compound & space group & system & theory & remark & result \\
\hline
Fm-3m SrF2(110) on I-42d CuInSe2(110) & - & - & r2SCAN+rVV10 & - & ideal work of separation 0.621 J/m²; shortest interatomic distance across the interface 2.15 Å; potential step due to the interface dipole -1.53 eV \\
Ti6IrGa & Pm-3 & (100) surface & DFT-PBEsol & - & surface energy per unit area 2.13 J/m² \\
Ba/GaP (001) contact & - & - & r2SCAN with HSE06 band edges & this method failed a lab check: a barrier's change between two contacts on one III–V crystal; this method failed a lab check: a barrier's change between two nitrides or other such compounds on Si or Ge & electron injection barrier 1.23 eV; hole injection barrier 1.01 eV \\
Hf/CdS (0001) contact & - & - & r2SCAN with HSE06 band edges & this method failed a lab check: a barrier's change between two contacts on one III–V crystal; this method failed a lab check: a barrier's change between two nitrides or other such compounds on Si or Ge & electron injection barrier -0.334 eV; hole injection barrier 2.50 eV \\
Ti₃Se₄ (101̄0) grown on 4H SiC (112̄0) & - & - & r2SCAN+rVV10 & this method failed a lab check: work of separation & ideal work of separation 1.44 J/m² \\
Ir (001) on Nb₂O₅ (110) & - & - & r2SCAN+rVV10 with HSE06 band edges & - & electron injection barrier 1.43 eV \\
F-43m GaSb(110) on P-4m2 CdZnTe2(112) [zincblende (110)] & - & - & r2SCAN+rVV10 with HSE06 band edges & - & valence band step from CdZnTe₂ to GaSb 0.695 eV; conduction band step from CdZnTe₂ to GaSb -0.220 eV \\
Au (001) on tetragonal zirconia-type ZrO₂ (001) & - & - & r2SCAN+rVV10 & this method failed a lab check: a work of adhesion's change between two substrates & ideal work of separation 0.650 J/m²; metal–substrate work of adhesion Wa (not exceeding 2σ_metal) 0.653 J/m²; θc 122 ° \\
RbCl (100) grown on NaBr (100) & - & - & r2SCAN+rVV10 & - & ideal work of separation 0.178 J/m²; shortest interatomic distance across the interface 2.81 Å; potential step due to the interface dipole -0.544 eV \\
Ti₃AlC₂ (0001) grown on GaAs (111)A, coincidence cell 2 & - & - & r2SCAN+rVV10 & - & shortest interatomic distance across the interface 2.57 Å; potential step due to the interface dipole 1.03 eV \\
P63/mmc Ti(0001) on R-3m Ca2AsI(0001) & - & - & r2SCAN+rVV10 & this method failed a lab check: work of separation & ideal work of separation 0.934 J/m² \\
hexagonal C₃ReW₂ & P6̄m2, #187 & - & DFT-r2SCAN & - & atomic volume 10.2 Å^3/atom \\
GdAlO₃ (110)/rhombohedral LaAlO₃ (101̄1) junction, coincidence cell 4 & - & - & r2SCAN+rVV10 with HSE06 band edges & 4f levels left out & valence band step from LaAlO₃ to GdAlO₃ -0.106 eV; conduction band step from LaAlO₃ to GdAlO₃ 1.49 eV \\
hexagonal GaN (0001)B grown on HfS₂ (0001), coincidence cell 2 & - & - & r2SCAN+rVV10 & - & ideal work of separation 0.679 J/m²; shortest interatomic distance across the interface 2.30 Å; potential step due to the interface dipole -0.0409 eV \\
AgCd₂GaS₄ (100) grown on PdS (100) & - & - & r2SCAN+rVV10 & - & ideal work of separation 0.752 J/m²; shortest interatomic distance across the interface 2.37 Å; potential step due to the interface dipole 0.255 eV \\
AgCl (100) grown on MgSe (100) & - & - & r2SCAN+rVV10 & - & ideal work of separation 0.930 J/m²; shortest interatomic distance across the interface 2.69 Å; potential step due to the interface dipole 0.0439 eV \\
P6/mmm BaAg5(10-10) on Fm-3m MgO(100) & - & - & r2SCAN+rVV10 & - & shortest interatomic distance across the interface 2.49 Å; potential step due to the interface dipole 0.853 eV \\
monolayer MoTeSe stacked on monolayer PtTe₂ & - & - & HSE06 with r2SCAN's spin-orbit shift & - & theoretical Eg(PtTe₂) 0.646 eV; theoretical Eg(MoTeSe) 1.59 eV \\
Zr₂Si (101)/hexagonal GaN (101̄0) stack & - & - & r2SCAN+rVV10 with HSE06 band edges & this method failed a lab check: a barrier's change between two metals on one substrate & electron injection barrier 0.950 eV; hole injection barrier 2.25 eV \\
CdO (100)/AlInN₂ (010) [wurtzite (10-10)] junction & - & - & r2SCAN+rVV10 with HSE06 band edges & - & valence band step from AlInN₂ to CdO -0.753 eV; conduction band step from AlInN₂ to CdO -2.39 eV \\
a-Al₂O₃ with an In metal gate & - & - & r2SCAN with HSE06 band edges & a learned potential made the glass; doubtful & hole injection barrier 4.50 eV \\
Fm-3m SrO(100) on I-42d CuBS2(101) & - & - & r2SCAN+rVV10 & - & ideal work of separation 0.943 J/m²; shortest interatomic distance across the interface 1.91 Å; potential step due to the interface dipole -1.99 eV \\
α-NaFeO2-type SrHfN2 & R-3m & partner: Mg(0001), face: (0 0 1) & a learned potential, on a structure that it relaxed and DFT didn't & - & adhesion work with the magnesium (0001) surface predicted by a machine-learned interatomic potential on its own optimized geometry, without DFT optimization 0.58 J/m² \\
MgTe (101̄0) grown on Zn₃Mo₂O₉ (101), coincidence cell 2 & - & - & r2SCAN+rVV10 & - & ideal work of separation 0.859 J/m²; shortest interatomic distance across the interface 1.94 Å; potential step due to the interface dipole 0.0826 eV \\